First-principles data

| Formula | System | Theory | Remark | Result |
|---|---|---|---|---|
| amorphous Ga-Zn oxide (Ga:Zn = 2:1) | O atom (bonded to 3 Ga; 2.64 Å from the defect) at an O vacancy (charge 0; the missing O was bonded to 3 Ga; nearest metals Ga at 1.4 Å, Ga at 1.6 Å, Ga at 2.3 Å, Ga at 3.4 Å and Zn at 3.4 Å) | LAK on r2SCAN geometries | such values missed their lab check; a learned potential made the glass | quadrupole coupling C_Q of ¹⁷O 4.68 MHz |
| α-cristobalite SiO2(101) with 4.9 single silanols per nm² | reaction O-SiCl3* + H2O → O-SiCl2(OH)* + HCl (co-reactant's ligand exchange; following O-H* + SiCl4 → O-SiCl3* + HCl; the grafted Si is bonded to one O of the surface), 1.63 nm² cell | transition-state theory on RPBE//r2SCAN+rVV10 | r2SCAN+rVV10 missed its lab check on barriers; a higher saddle may lie on the way | log10 of the rate constant of crossing the barrier in s⁻¹ (from the adsorbed state, 300 °C) 1.9; log10 of the rate constant of crossing the barrier in s⁻¹ (from the adsorbed state, 400 °C) 3.2 |
| InGaZnO4 (amorphous, low density, 4.75 g/cm³) | O atom (bonded to 2 In and 1 Ga; 3.87 Å from the defect) at interstitial H (charge +1; as a hydroxyl; nearest metals Zn at 2.5 Å, In at 2.6 Å, Zn at 2.6 Å, In at 2.8 Å and In at 3.0 Å) | DFT-r2SCAN | such values missed their lab check; a learned potential made the glass | quadrupole coupling C_Q of ¹⁷O 3.64 MHz; field-gradient asymmetry η 0.70 |
| dissociation of adsorbed CO into C and O adatoms on Mo(110) with 8.9 preadsorbed C atoms per nm² | in-plane cell area 1.12 nm² | optB88-vdW//rev-vdW-DF2 | the same calculation in rev-vdW-DF2 missed its lab check on clean surfaces' barriers; the layer has a lower arrangement that the search missed; the surface itself rearranges; the layer rearranges into a higher form than its reference, and a lower one may exist; may include a further rebuilding of the surface | energy of the transition state less that on the clean surface, both relative to the gas -0.42 eV |